Calculated properties

* Ge(100)-(2×1), with one H on each dimer atom, reaction Ge-H* + HfCl4 → Ge-HfCl3* + HCl, 1.28 nm² cell: r2SCAN+rVV10 length of the new Hf-Ge bond in the product 2.65 Å